Within PBEsol on HSE06 geometries, a defect pair of interstitial F and interstitial H in m-hafnium oxide (charge -1, spin 1/2, about C1 symmetry, nucleus: Hf with 7 O at 2.04 to 2.25 Å, 5.67 Å from the atom with the most spin) (remark: hardly checked against measurements for such a metal; this charge is never the stable one; the orbital term is left out, and may be large; the isotropic part lacks core polarization) is found to have an isotropic hyperfine coupling constant of ¹⁷⁷Hf of 17.4 MHz and a ¹⁷⁷Hf dipolar HFC A_dip (A∥ = A_iso + 2A_dip) of -0.42 MHz.